PBEsol run on trigonal InAlAsSb (P3m1), +1% strain applied along the [112̄0] axis finished: E(ε) − E(0) = 0.599 meV atom⁻¹, longitudinal stress in uniaxial tension (+) or compression (−) = 0.646 GPa
RPBE run on hexagonal TlScS₂ (P6₃/mmc), -1% (0001) biaxial strain finished: E(ε) − E(0) = 1.600 meV atom⁻¹, ⟨σ∥⟩ (tension positive) = -0.988 GPa
GFN1-xTB (tight binding) run on orthorhombic Si₃GeSn₂ (Imm2), +2% (001) biaxial strain, out-of-plane dimension fixed finished: E(ε) − E(0) = 9.321 meV atom⁻¹, ⟨σ∥⟩ (tension positive) = 2.814 GPa
GFN1-xTB (tight binding) run on rhombohedral gallium phosphide (R3̄m), -0.75% (0001) biaxial strain finished: E(ε) − E(0) = 0.945 meV atom⁻¹, ⟨σ∥⟩ (tension positive) = -0.870 GPa
PBEsol run on monoclinic Mn₅O₈ (C2/m), -2.4% strain applied along the [010] axis (remark: doubtful: this method may have relaxed the cell to another structure than the given one) finished: E(ε) − E(0) = 5.095 meV atom⁻¹, longitudinal stress in uniaxial tension (+) or compression (−) = -6.654 GPa
PBEsol run on Ba3CdF8 (Pm), +2.4% uniaxial strain along [100], other dimensions held finished: E(ε) − E(0) = 1.789 meV atom⁻¹, longitudinal stress in uniaxial tension (+) or compression (−) = 1.924 GPa
PET-MAD-S 1.6 (machine-learned potential) run on rhombohedral scandium aluminate (R3m), +1% strain applied along the [112̄0] axis finished: E(ε) − E(0) = 0.683 meV atom⁻¹, longitudinal stress in uniaxial tension (+) or compression (−) = 2.119 GPa
CHGNet 0.3.0+D3(BJ) (machine-learned potential) run on monoclinic In₄Ga₄SSe₇ (Pm), -1.2% strain applied along the [010] axis finished: E(ε) − E(0) = 0.253 meV atom⁻¹, longitudinal stress in uniaxial tension (+) or compression (−) = -0.326 GPa
Stillinger-Weber (force field) run on trigonal Cd₂HgS₃ (P3m1), +1% (0001) biaxial strain finished: E(ε) − E(0) = 1.962 meV atom⁻¹, ⟨σ∥⟩ (tension positive) = 1.255 GPa
PET-MAD-S 1.6 (machine-learned potential) run on Zn2SeTe (R3m), -3% biaxial strain in the (0001) plane finished: E(ε) − E(0) = 16.49 meV atom⁻¹, ⟨σ∥⟩ (tension positive) = -3.603 GPa
PBEsol run on rock salt cesium chloride, +1% strain applied along the [111] axis finished: E(ε) − E(0) = 0.112 meV atom⁻¹, longitudinal stress in uniaxial tension (+) or compression (−) = 0.107 GPa
r2SCAN run on trigonal CdHgSe₂ (P3m1), +0.5% (0001) biaxial strain finished: E(ε) − E(0) = 0.314 meV atom⁻¹, ⟨σ∥⟩ (tension positive) = 0.412 GPa
SevenNet-l3i5 (machine-learned potential) run on trigonal HfTiVN₃ (P3m1), +1.6% (112̄0) biaxial strain, out-of-plane dimension fixed finished: E(ε) − E(0) = 7.997 meV atom⁻¹, ⟨σ∥⟩ (tension positive) = 7.601 GPa
SevenNet-0 (machine-learned potential) run on Pb2TiSnO6 (Pmm2), +1% biaxial strain in the (001) plane, other dimensions held finished: E(ε) − E(0) = 2.499 meV atom⁻¹, ⟨σ∥⟩ (tension positive) = 2.831 GPa
MACE-MPA-0 (machine-learned potential) run on tetragonal manganese gallium nitride (P4/mmm), -3% (001) biaxial strain (remark: not the ground state) finished: E(ε) − E(0) = 20.29 meV atom⁻¹, ⟨σ∥⟩ (tension positive) = -11.45 GPa
PET-OMAD-S (machine-learned potential) run on orthorhombic Mg₂Zn₃O₅ (Imm2), -0.75% (001) biaxial strain finished: E(ε) − E(0) = 0.451 meV atom⁻¹, ⟨σ∥⟩ (tension positive) = -0.815 GPa
PET-MAD-S 1.6 (machine-learned potential) run on rhombohedral Hf₃Sn₃N₈ (R3̄m), +2% (112̄0) biaxial strain finished: E(ε) − E(0) = 13.21 meV atom⁻¹, ⟨σ∥⟩ (tension positive) = 7.898 GPa
PBEsol run on tungsten disulfide, isolated sheet, strained +0.5% along both in-plane axes finished: E(ε) − E(0) = 0.773 meV atom⁻¹, mean in-plane 2D stress (positive = tensile) = 0.890 N/m
PBE run on rhombohedral Cu₃Zn₂ (R3̄m), +1.5% (0001) biaxial strain finished: E(ε) − E(0) = 3.077 meV atom⁻¹, ⟨σ∥⟩ (tension positive) = 2.425 GPa
CHGNet 0.3.0 (machine-learned potential) run on ZrCu (Pm-3m), +1.5% biaxial strain in the (001) plane, other dimensions held finished: E(ε) − E(0) = 4.760 meV atom⁻¹, ⟨σ∥⟩ (tension positive) = 2.855 GPa
PET-OMat-S (machine-learned potential) run on hexagonal TiSiC₂ (P6₃mc), shear strain of +1.12% between the [11̄00] and [0001] directions finished: E(ε) − E(0) = 0.268 meV atom⁻¹, τ = 0.628 GPa
SevenNet-l3i5 (machine-learned potential) run on tetragonal K₂Na₂OI₂ (I4/mmm), shear strain of +3.6% between the [100] and [001] directions finished: E(ε) − E(0) = 0.725 meV atom⁻¹, τ = 0.208 GPa
MACE-MPA-0+D3(BJ) (machine-learned potential) run on trigonal BiSbTe₂ (P3m1), +1.2% strain applied along the [11̄00] axis finished: E(ε) − E(0) = 0.520 meV atom⁻¹, longitudinal stress in uniaxial tension (+) or compression (−) = 0.425 GPa
PET-MAD-S 1.6 (machine-learned potential) run on rhombohedral GaAlP₂ (R3m), -1.5% (112̄0) biaxial strain finished: E(ε) − E(0) = 4.834 meV atom⁻¹, ⟨σ∥⟩ (tension positive) = -2.626 GPa